{"formula": "amorphous Al2O3 with 7.2 OH/nm²", "case": "reaction O-H* + MoCl5 → O-MoCl4* + HCl at a full inhibitor layer of pinacolborane (bound by HBpin + H* → BC6H12O2* + H2; 2.7 per nm²), less one molecule per cell,, in-plane cell area 1.11 nm²", "xc": "r2SCAN+rVV10", "remark": "one patch of a glass that a learned potential made; the slab has a lower form", "Bader charge of the reacting O atom at the transition state [e]": -1.22, "Bader charge of the reacting H atom at the transition state [e]": 0.57, "Bader charge of the reacting Mo atom at the transition state [e]": 2.19, "Bader charge of the reacting Cl atom at the transition state [e]": -0.62}
{"formula": "amorphous HfO2 with 6.7 OH/nm²", "case": "reaction Hf(NMe2)4 → HfC8H24N4(H)* (in which the surface's O-H bond parts, with what it took from the surface in brackets; Hf(NMe2)4 = tetrakis(dimethylamido)hafnium) at a full inhibitor layer of pinacolborane (bound by HBpin + H* → BC6H12O2* + H2; 3.3 per nm²), in-plane cell area 1.19 nm²", "xc": "r2SCAN+rVV10", "remark": "one patch of a glass that a learned potential made", "Bader charge of the reacting O atom at the transition state [e]": -1.34, "Bader charge of the reacting H atom at the transition state [e]": 0.54, "Bader charge of the reacting N atom at the transition state [e]": -1.18}
{"formula": "hydroxylated (0001) surface of hexagonal La2O3 with 10.0 OH groups per nm²", "case": "reaction O-H* + MoF6 → O-MoF5* + HF (with that O pulled off the surface in the product's settled form), in-plane cell area 1.20 nm²", "xc": "r2SCAN+rVV10", "remark": "an unconfirmed saddle; the slab has a lower form; the surface has many forms, and lower ones may exist", "Bader charge of the reacting O atom at the transition state [e]": -1.14, "Bader charge of the reacting H atom at the transition state [e]": 0.62, "Bader charge of the reacting Mo atom at the transition state [e]": 3.11, "Bader charge of the reacting F atom at the transition state [e]": -0.79}
{"formula": "amorphous MoO3 with 4.1 OH per nm² (a model of molybdenum's native oxide), carrying the product of Mo(cht)(CO)3 → Mo(cht)(CO)2* + CO", "case": "reaction Mo(cht)(CO)2* + H2 → MoH(cht)(CO)2* + H* (with that H on an atom that held the fragment), 1.46 nm² cell", "xc": "r2SCAN+rVV10", "remark": "one patch of a glass that a learned potential made; the precursor's own reaction is doubtful; the reference surface relaxed to a lower form; the surface rearranged as it relaxed", "Bader charge of the reacting O atom at the transition state [e]": -1.07, "Bader charge of the reacting Mo atom at the transition state [e]": 1.66}
{"formula": "amorphous SiO2 with 4.1 OH/nm²", "case": "reaction [C8H17O3P]H* + Hf(NMe2)4 → [C8H17O3P]Hf(NMe2)3* + HNMe2 (Hf(NMe2)4 = tetrakis(dimethylamido)hafnium) at a full inhibitor layer of octylphosphonic acid (bound by OctPO3H2 + OH* → PC8H18O3* + H2O; 4.1 per nm²), less one molecule per cell,, in-plane cell area 1.45 nm²", "xc": "r2SCAN+rVV10", "remark": "an unconfirmed saddle; one patch of a glass that a learned potential made; the reference layer relaxed to a lower form; the slab has a lower form", "Bader charge of the reacting O atom at the transition state [e]": -1.43, "Bader charge of the reacting H atom at the transition state [e]": 0.65, "Bader charge of the reacting Hf atom at the transition state [e]": 2.40, "Bader charge of the reacting N atom at the transition state [e]": -1.27}
{"formula": "wz-CoO(0001) with 5.7 bridging OH nm⁻², as a model of the native oxide on cobalt", "case": "reaction O-H* + Ru(PhEt)(Et-chd) → O-Ru(PhEt)(Et-chd·H)* (Ru(PhEt)(Et-chd) = (1-ethyl-1,4-cyclohexadiene)(ethylbenzene)ruthenium), in-plane cell area 1.40 nm²", "xc": "r2SCAN+rVV10", "remark": "crowded by its periodic images", "Bader charge of the reacting O atom at the transition state [e]": -1.19, "Bader charge of the reacting H atom at the transition state [e]": 0.08, "Bader charge of the reacting Ru atom at the transition state [e]": 0.77, "Bader charge of the reacting C atom at the transition state [e]": -0.09}
{"formula": "O-precovered Ru(0001) (θ = 0.25 ML, hcp hollows, 2×2 structure)", "case": "reaction O-[C3H9Si]* + Hf(NMe2)4 → O-Hf(NMe2)3* + [C3H9Si]NMe2 (Hf(NMe2)4 = tetrakis(dimethylamido)hafnium) at a full inhibitor layer of (dimethylamino)trimethylsilane (bound by SiMe3(NMe2) → SiC3H9* + C2H6N*; 1.1 per nm²), in-plane cell area 1.76 nm²", "xc": "r2SCAN+rVV10", "remark": "an unconfirmed saddle", "Bader charge of the reacting O atom at the transition state [e]": -1.49, "Bader charge of the reacting Si atom at the transition state [e]": 2.99, "Bader charge of the reacting Hf atom at the transition state [e]": 2.57, "Bader charge of the reacting N atom at the transition state [e]": -1.25}
{"formula": "amorphous InGaZnO4 with 6.9 OH per nm²", "case": "reaction O-H* + Hf(MeCp)2Me(OMe) → O-Hf(MeCp)2(OMe)* + CH4 (Hf(MeCp)2Me(OMe) = methoxo(methyl)bis(methylcyclopentadienyl)hafnium), 1.16 nm² cell", "xc": "r2SCAN+rVV10", "remark": "one patch of a glass that a learned potential made; the slab has a lower form", "Bader charge of the reacting O atom at the transition state [e]": -1.31, "Bader charge of the reacting H atom at the transition state [e]": 0.49, "Bader charge of the reacting Hf atom at the transition state [e]": 2.31, "Bader charge of the reacting C atom at the transition state [e]": -0.45}
{"formula": "amorphous WO3 with 4.1 OH per nm² (a model of tungsten's native oxide), carrying the product of Ru(PhEt)(Et-chd) → Ru(PhEt)* + Et-chd", "case": "reaction Ru(PhEt)* + H2 → RuH(PhEt)* + H* (with that H on an atom that held the fragment), 1.46 nm² cell", "xc": "r2SCAN+rVV10", "remark": "one patch of a glass that a learned potential made; the precursor's own reaction is doubtful", "Bader charge of the reacting O atom at the transition state [e]": -1.12, "Bader charge of the reacting Ru atom at the transition state [e]": 0.96}
{"formula": "TiN(111), with a full layer of O in the places of the next N, and H on one O in three", "case": "reaction C5H13O3Si* + H2 → C5H14O3Si + H* at a full inhibitor layer of trimethoxy(propyl)silane (bound by Si(nPr)(OMe)3 + H* → SiC5H13O2* + CH4O; 1.8 per nm²), 1.62 nm² cell", "xc": "r2SCAN+rVV10", "Bader charge of the reacting O atom at the transition state [e]": -1.49}